Q: What does HSE06-D3(BJ)//r2SCAN+rVV10 give for the reaction Y* + 3 F* + 2 Sn(acac)2(g) → Y vacancy + YF(acac)2(g) + 2 SnF(acac)(g) at a top Y atom (originally bonded to 3 O and 3 F) on fluorinated bixbyite Y2O3(111), with 3.1 F per nm² (1.94 nm² cell) (remark: r2SCAN+rVV10 missed its lab check on which materials etch)?
A: The overall reaction energy per atom removed is 6.82 eV.